DFT results

Q: What does PBEsol give for Se substituting for O in SbFeO2F2 [C2/c] (1 in 12)?
A: The total magnetic moment per cell is 0.000 μ_B and the maximum atom-resolved spin moment is 3.858 μ_B.

Q: What does vdW-DF-C09 give for Nb substituting for Si in stannite Cu2ZnSiTe4 [I-42m] (1 in 4) (remark: doubtful: the moment doesn't fit the electron count, so bands are partly filled on this k-mesh)?
A: The total magnetic moment per cell is 0.778 μ_B and the maximum atom-resolved spin moment is 0.701 μ_B.

Q: What does TASK give for a Zn-for-Al substitution (ZnAl) in Al₂B₂CaO₇ [R32] (sublattice concentration 1/8)?
A: The total magnetic moment per cell is 0.998 μ_B and the maximum atom-resolved spin moment is 0.373 μ_B.

Task: estimate the TASK result for a N-for-O substitution (NO) in FeK₃O₂ [P4₁2₁2] (sublattice concentration 1/8).
Answer: total magnetic moment per cell 13 μ_B and maximum atom-resolved spin moment 3.324 μ_B

Task: estimate the PBEsol result for a Se-for-I substitution (SeI) (site 1 of 3) in CsI₅Rb₄ [Immm] (sublattice concentration 1/15).
Answer: total magnetic moment per cell 1 μ_B

Q: What does PBEsol give for a Se-for-Br substitution (SeBr) in Br₆PbRb₄ [R-3c] (dopant: Se, 8.33%)?
A: The total magnetic moment per cell is 1 μ_B and the maximum atom-resolved spin moment is 0.366 μ_B.

Q: What does r2SCAN give for a Br-for-Se substitution (BrSe) in Ag₃NO₃Se [R3c] (sublattice concentration 1/4)?
A: The total magnetic moment per cell is 1 μ_B and the maximum atom-resolved spin moment is 0.209 μ_B.

Q: What does LDA give for a neutral Cs vacancy (14-fold site) in Cs2Sr2AsSb [P4mm] (24-atom cell) (remark: doubtful: the moment doesn't fit the electron count, so bands are partly filled on this k-mesh)?
A: The total magnetic moment per cell is 0.632 μ_B and the maximum atom-resolved spin moment is 0.113 μ_B.

Q: What does LDA+U give for Zn substituting for In in delafossite CuInO2 [R-3m] (1 in 7)?
A: The total magnetic moment per cell is 1 μ_B and the maximum atom-resolved spin moment is 0.135 μ_B.

Task: estimate the r2SCAN result for a neutral Ga vacancy (site 5 of 8) in Ga4P3As [R3m] (48-atom cell) (remark: doubtful).
Answer: total magnetic moment per cell 0.972 μ_B

Task: estimate the r2SCAN result for N substituting for O (4-fold site) in Y6UO12 [R-3] (1 in 24).
Answer: total magnetic moment per cell 1 μ_B and maximum atom-resolved spin moment 0.548 μ_B

Q: What does r2SCAN give for a neutral H vacancy (VH) in BaHIS [P6₃mc] (supercell of 32 atoms)?
A: The total magnetic moment per cell is 1 μ_B.

Q: What does WC give for B substituting for Si in Cu2FeSiS4 [Pmn21] (1 in 4) (remark: doubtful: the moment doesn't fit the electron count, so bands are partly filled on this k-mesh)?
A: The total magnetic moment per cell is 16.88 μ_B and the maximum atom-resolved spin moment is 3.137 μ_B.

Task: estimate the vdW-DF2 result for a neutral interstitial H atom (Hᵢ) in GaMoO₄ [I4₁md] (supercell of 36 atoms).
Answer: total magnetic moment per cell 6.969 μ_B and maximum atom-resolved spin moment 1.327 μ_B

Q: What does r2SCAN+rVV10 give for a Zn-for-Cu substitution (ZnCu) in CuNbO₃ [P-1] (sublattice concentration 1/6)?
A: The total magnetic moment per cell is 1 μ_B and the maximum atom-resolved spin moment is 0.229 μ_B.

Task: estimate the r2SCAN+D3(BJ)-ATM result for a neutral Ba vacancy (VBa) in BaCa₂P₂ [P-3m1] (supercell of 45 atoms).
Answer: total magnetic moment per cell 1.999 μ_B and maximum atom-resolved spin moment 0.180 μ_B

Task: estimate the r2SCAN+rVV10 result for a neutral Ra vacancy (VRa) in FeO₆Ra₂Ta [Fm-3m] (supercell of 40 atoms) (remark: not the ground state).
Answer: total magnetic moment per cell 18 μ_B and maximum atom-resolved spin moment 3.750 μ_B

Task: estimate the r2SCAN+D3(BJ)-ATM result for a Cl-for-S substitution (ClS) (site 3 of 4) in AgAsRb₂S₄ [P-1] (sublattice concentration 1/16).
Answer: total magnetic moment per cell 1 μ_B and maximum atom-resolved spin moment 0.186 μ_B

Q: What does r2SCAN+rVV10 give for Cr substituting for Ni in Ni2GeO4 [Fd-3m] (1 in 8) (remark: doubtful: the moment doesn't fit the electron count, so bands are partly filled on this k-mesh)?
A: The total magnetic moment per cell is 16.48 μ_B and the maximum atom-resolved spin moment is 2.713 μ_B.

Task: estimate the PBEsol result for a Ni-for-Ag substitution (NiAg) (site 2 of 2) in Ag₂BGaO₄ [I-4] (dopant: Ni, 12.5%).
Answer: total magnetic moment per cell 1.032 μ_B and maximum atom-resolved spin moment 1.005 μ_B

Q: What does PBEsol give for Cl substituting for F in CsReF6 [R-3] (1 in 18)?
A: The total magnetic moment per cell is 6 μ_B and the maximum atom-resolved spin moment is 1.059 μ_B.

Q: What does PBEsol give for a neutral Ga vacancy (site 2 of 2) in Ga3Al4N7 [C2/m] (42-atom cell)?
A: The total magnetic moment per cell is 0.914 μ_B and the maximum atom-resolved spin moment is 0.064 μ_B.

Q: What does r2SCAN give for a Fe-for-In substitution (FeIn) in 3R-AgInO₂ (sublattice concentration 1/7) (remark: doubtful: the run may have ended in a false, metastable or unconverged electronic or spin state)?
A: The total magnetic moment per cell is 1.074 μ_B and the maximum atom-resolved spin moment is 1.053 μ_B.

Task: estimate the r2SCAN result for a Bi-for-S substitution (BiS) (site 1 of 2) in CdCu₂S₃SiTe [Cm] (sublattice concentration 1/12).
Answer: total magnetic moment per cell 1 μ_B and maximum atom-resolved spin moment 0.195 μ_B